We ran PET-OMAD-S (machine-learned potential) on YScN₂ (I4₁/amd, #141) and found that its elastic stiffness c44 is 124.7 GPa, its ν_VRH is 0.198, its polycrystalline longitudinal sound velocity is 8.130 km s⁻¹, its vt (polycrystal) is 4.990 km s⁻¹ and its Debye temperature from elastic constants is 701.6 K. We ran PET-MAD-S 1.6 (machine-learned potential) on Nb₂CSi (R3̄m, #166) and found that its elastic stiffness c44 is 100.2 GPa, its ν_VRH is 0.315, its polycrystalline longitudinal sound velocity is 6.791 km s⁻¹, its vt (polycrystal) is 3.528 km s⁻¹ and its Debye temperature from elastic constants is 487.1 K.